Calculated properties

Ge5Si9 (R3m)
functional: MACE-MPA-0 (machine-learned potential)
remark: without LO-TO splitting
highest phonon wavenumber at q = 0 (without LO–TO splitting): 412 cm⁻¹

Zr2S3Se, sheet, on the lattice of Sn2S3Se
functional: PBE+SOC
ionization potential: 6.02 eV

Ba2ZrSnO6 (No. 123)
functional: DFT (PBE)
static dielectric constant: 30.6

ordered Hf0.25Ti0.25Zr0.5O2 (No. 71)
functional: PET-OMAD-S (machine-learned potential)
frequency of the lowest Γ-point optical mode (negative values denote imaginary frequencies): 55.57 cm⁻¹

LuGe2 (No. 65), biaxially strained by +1% in the (100) plane
functional: SevenNet-l3i5 (machine-learned potential)
remark: doubtful: it relaxed to a cell whose proportions differ from the given one's by over 8%
atomic volume: 20.5 Å^3/atom

Ru2Co2NiSi10 (No. 160), uniaxially strained by -0.75% along [0001]
functional: SevenNet-0 (machine-learned potential)
strain energy: 0.199 meV atom⁻¹
uniaxial stress (tension positive): -0.620 GPa

HfNb5N6 (P-6m2)
functional: DFT (PBEsol)
formation energy per atom: -1.42 eV per atom

rock salt sodium fluoride, +4.5% shear deformation between [001] and [110]
functional: GW (G₀W₀@PBE)
calculated band-gap energy: 10.21 eV
experiment: unstrained NaF (rock-salt, Fm-3m): band gap = 12.0 eV (approximate)